Formula  Method  Remark  E_sub (Ti replacing Ir, solid Ti and Ir as references) [eV]
Ir(111) slab with a single Ti-for-Ir substitution at 4.4 Å depth  RPBE on rescaled rev-vdW-DF2 geometries  the same calculation in rev-vdW-DF2 missed its lab check on pure metals  -2.60